DFT results

GdNbO4 (P2/c), (001) surface, 10.6 Å film
functional: HSE06
electron affinity: 3.08 eV

SrCa2Zn2 (I4/mmm, #139), (100) surface, film thickness 9.8 Å
functional: LDA
work function: 2.90 eV